DFT results

r²SCAN with half a core hole run on amorphous In-Ga-Zn oxide (In:Ga:Zn = 2:3:1), O atom (neighbours Ga at 1.81 Å (which has 5 O), Ga at 1.83 Å (5 O), In at 2.09 Å (6 O)), defect-free, quenched sample 6, 1 eV broadening, energy scale calibrated to ZnO's measured peak (remark: such values missed their lab check; a learned potential made the glass) finished: onset of the O K-edge absorption (where the cross-section reaches 0.25 Mb) = 532.34 eV, centroid of the O K-edge absorption (over 528 to 548 eV) = 539.77 eV, peak energy of the O K-edge absorption (1st of 3 peaks) = 534.4 eV, peak energy of the O K-edge absorption (2nd of 3 peaks) = 539.5 eV, peak energy of the O K-edge absorption (3rd of 3 peaks) = 542.9 eV
r²SCAN with a full core hole run on InGaZnO₄ (amorphous, quench rate = 3 K/ps), O atom (neighbours Ga at 1.88 Å (which has 4 O), Ga at 2.03 Å (5 O), In at 2.12 Å (5 O); 2.09 Å from the defect) at an O vacancy (charge +2; the missing O was bonded to 1 In, 1 Ga and 2 Zn; nearest metals Ga at 1.9 Å, In at 2.1 Å, Zn at 2.5 Å, Zn at 2.5 Å and In at 3.7 Å), broadening = 1 eV, energy calibrated to expt. ZnO peak (remark: such values missed their lab check; a learned potential made the glass) finished: onset of the O K-edge absorption (where the cross-section reaches 0.25 Mb) = 531.72 eV, centroid of the O K-edge absorption (over 528 to 548 eV) = 538.76 eV, peak energy of the O K-edge absorption (1st of 2 peaks) = 533.7 eV, peak energy of the O K-edge absorption (2nd of 2 peaks) = 543.0 eV